{"formula": "Be3MgO4", "sg": "I-42m", "case": "-1.5% biaxial strain in the (100) plane", "xc": "MACE-MPA-0 (machine-learned potential)", "energy relative to the unstrained cell [meV/atom]": 2.917, "mean in-plane stress, positive in tension [GPa]": -3.865}
{"formula": "monoclinic HfZrTa2O8", "sg": "Pm", "case": "under uniaxial strain of -1.5% in the [100] direction", "xc": "PET-MAD-S 1.6 (machine-learned potential)", "energy relative to the unstrained cell [meV/atom]": 1.066, "uniaxial stress, positive in tension [GPa]": -1.973}
{"formula": "monoclinic TaPO5", "sg": "C2/c", "case": "(100) in-plane biaxial strain of -1.2%", "xc": "DFT-r2SCAN", "energy relative to the unstrained cell [meV/atom]": 3.045, "mean in-plane stress, positive in tension [GPa]": -2.711}
{"formula": "monoclinic Sc2GeSiO7", "sg": "Cm", "case": "(001) in-plane biaxial strain of -0.8%", "xc": "DFT (LDA)", "remark": "doubtful: it includes the strain energy of another functional's geometry", "energy relative to the unstrained cell [meV/atom]": -0.832}
{"formula": "orthorhombic perovskite MgGeO3", "case": "(001) in-plane biaxial strain of +0.5%", "xc": "DFT-PBEsol", "energy relative to the unstrained cell [meV/atom]": 0.503, "mean in-plane stress, positive in tension [GPa]": 2.056}
{"formula": "monoclinic NiAl5", "sg": "C2/m", "case": "+4.5% biaxial strain parallel to (001), zero out-of-plane strain", "xc": "EAM (force field)", "energy relative to the unstrained cell [meV/atom]": 33.77, "mean in-plane stress, positive in tension [GPa]": 7.390}
{"formula": "rhombohedral Co3PtSi4", "sg": "R3", "case": "+2.4% shear deformation between [0001] and [1-100]", "xc": "GFN1-xTB (tight binding)", "energy relative to the unstrained cell [meV/atom]": 1.354, "shear stress [GPa]": 1.402}
{"formula": "rhombohedral InGa2Al2N5", "sg": "R3m", "case": "under uniaxial strain of +1.5% in the [1-100] direction", "xc": "MACE-MPA-0+D3(BJ) (machine-learned potential)", "energy relative to the unstrained cell [meV/atom]": 1.974, "uniaxial stress, positive in tension [GPa]": 3.658}
{"formula": "wurtzite CdTe", "sg": "P63mc", "case": "+1% biaxial strain in the (11-20) plane", "xc": "DFT-PBEsol", "energy relative to the unstrained cell [meV/atom]": 1.116, "mean in-plane stress, positive in tension [GPa]": 0.630}
{"formula": "tetragonal Fe4Co3Pt", "sg": "P4/mmm", "case": "(100) in-plane biaxial strain of +2%", "xc": "PET-OMat-S (machine-learned potential)", "energy relative to the unstrained cell [meV/atom]": 2.173, "mean in-plane stress, positive in tension [GPa]": 1.648}
{"formula": "rhombohedral LiAgTa2O6", "sg": "R32", "case": "+3% biaxial strain parallel to (0001), zero out-of-plane strain", "xc": "DFT-PBEsol", "energy relative to the unstrained cell [meV/atom]": 19.51, "mean in-plane stress, positive in tension [GPa]": 8.803}
{"formula": "LaYPt4Ga4", "sg": "P4mm", "case": "-1% biaxial strain in the (001) plane", "xc": "DFT-r2SCAN", "energy relative to the unstrained cell [meV/atom]": 0.904, "mean in-plane stress, positive in tension [GPa]": -0.986}
{"formula": "CoNi3Si8", "sg": "R-3m", "case": "-0.5% biaxial strain in the (0001) plane", "xc": "PET-MAD-S 1.6 (machine-learned potential)", "energy relative to the unstrained cell [meV/atom]": 0.701, "mean in-plane stress, positive in tension [GPa]": -1.748}
{"formula": "orthorhombic HfGeSi2O8", "sg": "Imm2", "case": "(001) in-plane biaxial strain of +1%", "xc": "PET-MAD-S 1.6+D3(BJ) (machine-learned potential)", "energy relative to the unstrained cell [meV/atom]": 2.406, "mean in-plane stress, positive in tension [GPa]": 4.057}
{"formula": "CoNi3Si4", "sg": "R3", "case": "+1% biaxial strain in the (0001) plane", "xc": "MACE-MPA-0 (machine-learned potential)", "energy relative to the unstrained cell [meV/atom]": 2.066, "mean in-plane stress, positive in tension [GPa]": 2.936}
{"formula": "monoclinic Sn3GeSi2N8", "sg": "Pm", "case": "(001) in-plane biaxial strain of +2%", "xc": "DFT-PBE", "energy relative to the unstrained cell [meV/atom]": 7.252, "mean in-plane stress, positive in tension [GPa]": 4.175}
{"formula": "tetragonal Ba2TaSnO6", "sg": "P4/mmm", "case": "+2.4% biaxial strain parallel to (100), zero out-of-plane strain", "xc": "PET-OMat-S (machine-learned potential)", "energy relative to the unstrained cell [meV/atom]": 13.22, "mean in-plane stress, positive in tension [GPa]": 5.482}
{"formula": "rhombohedral W3Mo3Co7", "sg": "R3m", "case": "under uniaxial strain of +1% in the [0001] direction", "xc": "EAM (force field)", "energy relative to the unstrained cell [meV/atom]": 0.954, "uniaxial stress, positive in tension [GPa]": 2.234}
{"formula": "trigonal Ga2AlN3", "sg": "P3m1", "case": "+4.5% shear deformation between [1-100] and [0001]", "xc": "PET-OMat-S (machine-learned potential)", "energy relative to the unstrained cell [meV/atom]": 7.259, "shear stress [GPa]": 4.550}
{"formula": "monoclinic Be5Fe2Al4", "sg": "C2/m", "case": "(001) in-plane biaxial strain of -1.2%", "xc": "PET-OMat-S (machine-learned potential)", "energy relative to the unstrained cell [meV/atom]": 3.179, "mean in-plane stress, positive in tension [GPa]": -3.775}
{"formula": "cubic Mo4GaSe8", "case": "(111) in-plane biaxial strain of +0.5%", "xc": "PET-OMat-S (machine-learned potential)", "energy relative to the unstrained cell [meV/atom]": 0.483, "mean in-plane stress, positive in tension [GPa]": 0.715}
{"formula": "trigonal CdHgSeTe", "sg": "P3m1", "case": "under uniaxial strain of -1.5% in the [0001] direction", "xc": "Stillinger-Weber (force field)", "energy relative to the unstrained cell [meV/atom]": 1.355, "uniaxial stress, positive in tension [GPa]": -0.942}
{"formula": "rhombohedral ZnSiN2", "sg": "R3m", "case": "(10-10) in-plane biaxial strain of +3%", "xc": "DFT-PBEsol", "energy relative to the unstrained cell [meV/atom]": 18.83, "mean in-plane stress, positive in tension [GPa]": 9.601}
{"formula": "trigonal In2Ga2SSe3", "sg": "P3m1", "case": "uniaxially strained by -3% along [11-20], zero transverse strain", "xc": "SevenNet-0+D3(BJ) (machine-learned potential)", "energy relative to the unstrained cell [meV/atom]": 5.527, "uniaxial stress, positive in tension [GPa]": -2.299}
{"formula": "trigonal Hg2SSe", "sg": "P3m1", "case": "(0001) in-plane biaxial strain of +1.2%", "xc": "PBE+D3(BJ)", "energy relative to the unstrained cell [meV/atom]": 1.787, "mean in-plane stress, positive in tension [GPa]": 0.903}
{"formula": "cuprite Cu2O", "case": "uniaxially strained by +3% along [111], zero transverse strain", "xc": "rigid-ion Morse (force field)", "energy relative to the unstrained cell [meV/atom]": 4.828, "uniaxial stress, positive in tension [GPa]": 3.911}
{"formula": "monoclinic Si6C5Ge", "sg": "Cm", "case": "+2.4% biaxial strain parallel to (001), zero out-of-plane strain", "xc": "DFT-PBE", "remark": "doubtful", "energy relative to the unstrained cell [meV/atom]": 16.66}
{"formula": "Mg2Cd3SeTe4", "sg": "Cm", "case": "-1.5% uniaxial strain along [010]", "xc": "PET-OMat-S (machine-learned potential)", "energy relative to the unstrained cell [meV/atom]": 0.970, "uniaxial stress, positive in tension [GPa]": -0.598}
{"formula": "orthorhombic CaMoO3", "sg": "Cmcm", "case": "(001) in-plane biaxial strain of -4.5%", "xc": "PET-OMat-S (machine-learned potential)", "remark": "doubtful: it relaxed to a cell whose proportions differ from the given one's by over 8%", "energy relative to the unstrained cell [meV/atom]": 46.05, "mean in-plane stress, positive in tension [GPa]": -14.10}
{"formula": "cubic Mg3CdO4", "sg": "Pm-3m", "case": "+2% biaxial strain parallel to (110), zero out-of-plane strain", "xc": "PET-OMAD-S (machine-learned potential)", "energy relative to the unstrained cell [meV/atom]": 9.311, "mean in-plane stress, positive in tension [GPa]": 6.687}
{"formula": "tetragonal Sr3ZrTi2O9", "sg": "P4/mmm", "case": "+3% biaxial strain parallel to (001), zero out-of-plane strain", "xc": "DFT-PBE", "remark": "doubtful", "energy relative to the unstrained cell [meV/atom]": 25.42}
{"formula": "orthorhombic TiVO4", "sg": "Pnc2", "case": "uniaxially strained by -3% along [001], zero transverse strain", "xc": "PET-OMat-S (machine-learned potential)", "energy relative to the unstrained cell [meV/atom]": 9.604, "uniaxial stress, positive in tension [GPa]": -10.16}